compound & symmetry & functional & result \\
\hline
BaPd2Ga2 & C2/c & r²SCAN & γ (most stable face and termination) 0.35 J m-2; WF of the most easily formed facet in its most stable termination 2.01 eV \\
ScPd & Pm-3m & r²SCAN & γ (most stable face and termination) 1.29 J m-2; WF of the most easily formed facet in its most stable termination 3.60 eV \\
SrRh$_{2}$Ge$_{2}$ (strontium rhodium germanide) & I4/mmm & r²SCAN & γ (most stable face and termination) 0.72 J m-2; WF of the most easily formed facet in its most stable termination 2.56 eV \\
La$_{2}$C$_{2}$Te & C2/c & r2SCAN+rVV10 & γ (most stable face and termination) 0.65 J m-2; WF of the most easily formed facet in its most stable termination 2.79 eV \\
Y$_{4}$GaS$_{3}$ (yttrium gallium sulfide) & I4/mmm & r²SCAN & γ (most stable face and termination) 0.76 J m-2; WF of the most easily formed facet in its most stable termination 3.04 eV \\
La$_{2}$C$_{2}$Cl & C2/m & r2SCAN+rVV10 & γ (most stable face and termination) 0.54 J m-2; WF of the most easily formed facet in its most stable termination 2.57 eV \\
Ac$_{3}$Au$_{2}$Si$_{2}$ (actinium gold silicide) & Immm & r²SCAN & γ (most stable face and termination) 0.48 J m-2; WF of the most easily formed facet in its most stable termination 2.28 eV \\
intermetallic AcPdGa$_{3}$ & Cmcm & r²SCAN & γ (most stable face and termination) 0.88 J m-2; WF of the most easily formed facet in its most stable termination 3.73 eV \\
BaAuSi (barium gold silicide) & P2$_{1}$3 & r²SCAN & γ (most stable face and termination) 0.68 J m-2 \\
intermetallic La$_{2}$Au & Pnma & r²SCAN & γ (most stable face and termination) 0.82 J m-2; WF of the most easily formed facet in its most stable termination 2.58 eV \\
CrB-type ScSi & - & r²SCAN & γ (most stable face and termination) 1.21 J m-2; WF of the most easily formed facet in its most stable termination 2.57 eV \\